r2SCAN meta-GGA predicts that an O atom (bonded to 1 Ga and 2 Zn at 1.83 to 2.07 Å) in amorphous InGaZnO_x (In/Ga/Zn molar ratio 1/3/6) (defect-free, quenched sample 4) (remark: such values missed their lab check; a learned potential made the glass) has a ¹⁷O quadrupolar coupling constant C_Q of -4.04 MHz and an electric field gradient asymmetry parameter of 0.88. LAK on r²SCAN geometries gives an O atom (bonded to 2 Ga and 1 Zn; 3.03 Å from the defect) at an O vacancy (charge 0; the missing O was bonded to 1 In, 1 Ga and 1 Zn; nearest metals Zn at 1.7 Å, In at 2.0 Å, Ga at 2.6 Å, Zn at 3.2 Å and Ga at 3.6 Å) in amorphous InGaZnO_x (In/Ga/Zn molar ratio 1/3/2) (remark: such values missed their lab check; a learned potential made the glass) a ¹⁷O quadrupolar coupling constant C_Q of 5.07 MHz. HSE06 on r²SCAN geometries predicts that an O atom (bonded to 4 Ga; 3.04 Å from the defect) at interstitial H (charge -1; as H on metal; nearest metals Ga at 1.5 Å, Ga at 2.0 Å, Ga at 3.2 Å, Zn at 3.3 Å and Ga at 3.6 Å) in amorphous oxide of Ga and Zn in the atomic ratio 5:1 (remark: such values missed their lab check; a learned potential made the glass; usually not the lowest form at this charge; includes a lasting rearrangement of the glass) has a ¹⁷O quadrupolar coupling constant C_Q of 3.08 MHz. r²SCAN with semicore states predicts that an O atom (bonded to 2 In, 1 Ga and 1 Zn at 1.85 to 2.31 Å) in amorphous InGaZnO_x (In/Ga/Zn molar ratio 2/1/1) (defect-free, quenched sample 4) (remark: such values missed their lab check; a learned potential made the glass; the sign means little, as η is near 1) has a ¹⁷O quadrupolar coupling constant C_Q of -2.16 MHz. HSE06 on r²SCAN geometries predicts that an O atom (bonded to 2 In and 1 Zn; 3.99 Å from the defect) at interstitial H (charge +1; as a hydroxyl; nearest metals Ga at 2.3 Å, Zn at 2.6 Å, Zn at 2.8 Å, Ga at 3.3 Å and In at 3.5 Å) in amorphous InGaZnO$_{4}$ with a low mass density of 5.24 g cm⁻³ (remark: such values missed their lab check; a learned potential made the glass) has a ¹⁷O quadrupolar coupling constant C_Q of 5.28 MHz. r2SCAN meta-GGA gives an O atom (bonded to 1 In, 1 Ga and 2 Zn; to 1 Ga and 2 Zn without the defect; 3.88 Å from the defect) at interstitial H (charge -1; as H on metal; nearest metals Zn at 1.6 Å, In at 1.9 Å, In at 3.0 Å, Zn at 3.3 Å and Zn at 3.3 Å) in amorphous In-Ga-Zn oxide (In:Ga:Zn = 2:2:1) (remark: such values missed their lab check; a learned potential made the glass; usually not the lowest form at this charge; includes a lasting rearrangement of the glass) a ¹⁷O quadrupolar coupling constant C_Q of -2.75 MHz and an electric field gradient asymmetry parameter of 0.73. r2SCAN meta-GGA predicts that an O atom (bonded to 2 In and 2 Zn at 1.98 to 2.18 Å) in amorphous oxide of In and Zn in the atomic ratio 1:3 (defect-free, quenched sample 2) (remark: such values missed their lab check; a learned potential made the glass) has a ¹⁷O quadrupolar coupling constant C_Q of 3.23 MHz and an electric field gradient asymmetry parameter of 0.60. LAK on r²SCAN geometries predicts that an O atom (bonded to 3 In and 1 Ga; 2.87 Å from the defect) at an O vacancy holding one H (charge -1; as H on metal; the missing O was bonded to 3 In; nearest metals In at 1.8 Å, In at 1.9 Å, In at 2.1 Å, Ga at 3.5 Å and In at 3.7 Å) in amorphous InGaZnO_x (In/Ga/Zn molar ratio 3/1/1) (remark: such values missed their lab check; a learned potential made the glass; it may ionize in a larger cell; metals trap two of the electrons, and in HSE06 such forms are almost never as stable as charge +1) has a ¹⁷O quadrupolar coupling constant C_Q of 2.00 MHz. r2SCAN meta-GGA gives an O atom (bonded to 1 In and 2 Ga at 1.86 to 2.10 Å) in amorphous In-Ga-Zn oxide (In:Ga:Zn = 1:1:2) (defect-free, quenched sample 6) (remark: such values missed their lab check; a learned potential made the glass) a ¹⁷O quadrupolar coupling constant C_Q of 5.96 MHz and an electric field gradient asymmetry parameter of 0.32. LAK on r²SCAN geometries gives an O atom (bonded to 2 In and 2 Ga; 3.67 Å from the defect) at an O vacancy (charge 0; the missing O was bonded to 1 In, 1 Ga and 1 Zn; nearest metals Ga at 1.6 Å, Zn at 1.8 Å, In at 2.0 Å, Zn at 3.4 Å and Ga at 3.5 Å) in amorphous In-Ga-Zn oxide (In:Ga:Zn = 1:2:1) (remark: such values missed their lab check; a learned potential made the glass) a ¹⁷O quadrupolar coupling constant C_Q of 3.21 MHz. LAK on r²SCAN geometries predicts that an O atom (bonded to 2 In, 1 Ga and 1 Zn; 3.61 Å from the defect) at an O vacancy holding two H (charge +2; as one H on metal and a hydroxyl; the missing O was bonded to 1 In and 2 Ga; nearest metals Ga at 2.0 Å, In at 2.0 Å, Ga at 2.5 Å, Zn at 3.5 Å and Ga at 3.5 Å) in amorphous In-Ga-Zn oxide (In:Ga:Zn = 2:3:1) (remark: such values missed their lab check; a learned potential made the glass) has a ¹⁷O quadrupolar coupling constant C_Q of 3.48 MHz. HSE06 on r²SCAN geometries gives an O atom (neighbours Ga at 1.89 Å (which has 4 O), Ga at 1.93 Å (4 O), In at 2.17 Å (5 O), In at 2.56 Å (5 O); 1.69 Å from the defect) at an O vacancy (charge +2; the missing O was bonded to 3 In and 1 Ga; nearest metals In at 2.1 Å, Ga at 2.1 Å, In at 2.4 Å, In at 2.7 Å and Ga at 3.1 Å) in amorphous oxide of In and Ga in the atomic ratio 2:1 (remark: such values missed their lab check; a learned potential made the glass) a ¹⁷O quadrupolar coupling constant C_Q of 3.49 MHz and an electric field gradient asymmetry parameter of 0.29.